Computed values

| Compound | Symmetry | Case | Method | Remark | Result |
|---|---|---|---|---|---|
| Fe6Ge5 | C2/m | neutral Fe vacancy, site 4e at 0.25 0.25 0, Fe-rich | r2SCAN meta-GGA | - | formation energy 0.44 eV |
| AlTaO₄ | I4₁md | O vacancy (V_O), site 8b at 0 0.2 0.25 | HSE06 hybrid DFT | further charges may be stable | charge-state transition level (2+/+) referenced to the VBM 3.41 eV; charge-state transition level (2+/+) under the CBM 0.87 eV; charge-state transition level (+/0) referenced to the VBM 3.99 eV; charge-state transition level (+/0) under the CBM 0.29 eV |
| GaAl₃As₄ | P4̄3m | Al vacancy (V_Al) | r²SCAN with HSE06 band edges | further charges may be stable | no. of unpaired e⁻ (charge +3) 0.00; no. of unpaired e⁻ (charge +1) 0.00; no. of unpaired e⁻ (charge -1) 2; no. of unpaired e⁻ (charge -2) 1; no. of unpaired e⁻ (charge -3) 0.00 |
| AgAs3O8 | C2/m | (110) surface, ending in half a plane of AgAs over 2 O | r2SCAN meta-GGA | - | γ_surf 0.61 J/m² |